Simulation summary

orthorhombic Zn7SnS4Se4 (Cmmm) was studied in PBEsol, where its density of states within about 0.4 eV of the Fermi level equals 0.097 states/eV per atom.